First-principles data

Compound	Space group	Theory	Result
intermetallic LaPd5Al2	Immm	r²SCAN	absorptive part of the interband relative permittivity at 3 eV 11; absorptive part of the interband relative permittivity at 5 eV 5.2
Pt5Zn2Si	Pbam	r²SCAN	absorptive part of the interband relative permittivity at 0.5 eV 31; absorptive part of the interband relative permittivity at 0.75 eV 46; absorptive part of the interband relative permittivity at 1 eV 59; absorptive part of the interband relative permittivity at 1.25 eV 61; absorptive part of the interband relative permittivity at 1.5 eV 49; absorptive part of the interband relative permittivity at 2 eV 22
BaCu5ZnP2	P4/mmm	r²SCAN	absorptive part of the interband relative permittivity at 3 eV 9.6; absorptive part of the interband relative permittivity at 5 eV 7.4
La4Sb2Te	I-42d	r²SCAN+rVV10	absorptive part of the interband relative permittivity at 3 eV 7.8; absorptive part of the interband relative permittivity at 5 eV 8.2
intermetallic Sr2Pd2Bi	Immm	r²SCAN+rVV10	absorptive part of the interband relative permittivity at 0.5 eV 10; absorptive part of the interband relative permittivity at 0.75 eV 6.5; absorptive part of the interband relative permittivity at 1 eV 10; absorptive part of the interband relative permittivity at 1.25 eV 13; absorptive part of the interband relative permittivity at 1.5 eV 14; absorptive part of the interband relative permittivity at 2 eV 17
intermetallic UZrRh6	P4/mmm	r²SCAN	absorptive part of the interband relative permittivity at 3 eV 30; absorptive part of the interband relative permittivity at 5 eV 14
intermetallic TiCo4Zn	F-43m	r²SCAN	absorptive part of the interband relative permittivity at 0.5 eV 95; absorptive part of the interband relative permittivity at 0.75 eV 77; absorptive part of the interband relative permittivity at 1 eV 45; absorptive part of the interband relative permittivity at 1.25 eV 40; absorptive part of the interband relative permittivity at 1.5 eV 33; absorptive part of the interband relative permittivity at 2 eV 25
intermetallic Ti5Ru4Ir	P4/mmm	r²SCAN	absorptive part of the interband relative permittivity at 0.5 eV 41; absorptive part of the interband relative permittivity at 0.75 eV 29; absorptive part of the interband relative permittivity at 1 eV 22; absorptive part of the interband relative permittivity at 1.25 eV 18; absorptive part of the interband relative permittivity at 1.5 eV 20; absorptive part of the interband relative permittivity at 2 eV 35
intermetallic Mo3ReBe8	P3m1	r²SCAN	absorptive part of the interband relative permittivity at 3 eV 21; absorptive part of the interband relative permittivity at 5 eV 9.7
AsCuPSr2	Pmmn	r²SCAN+rVV10	absorptive part of the interband relative permittivity at 0.5 eV 9.5; absorptive part of the interband relative permittivity at 0.75 eV 8.2; absorptive part of the interband relative permittivity at 1 eV 5.9; absorptive part of the interband relative permittivity at 1.25 eV 2.1; absorptive part of the interband relative permittivity at 1.5 eV 5.3; absorptive part of the interband relative permittivity at 2 eV 2.8
intermetallic La5PtGa2	Pbam	r²SCAN	absorptive part of the interband relative permittivity at 3 eV 6.8; absorptive part of the interband relative permittivity at 5 eV 6.7
Ba5P5I3	C2/m	r²SCAN+rVV10	absorptive part of the interband relative permittivity at 0.5 eV 0.09; absorptive part of the interband relative permittivity at 0.75 eV 0.01; absorptive part of the interband relative permittivity at 1 eV 0.17; absorptive part of the interband relative permittivity at 1.25 eV 1.9; absorptive part of the interband relative permittivity at 1.5 eV 1.3; absorptive part of the interband relative permittivity at 2 eV 1.7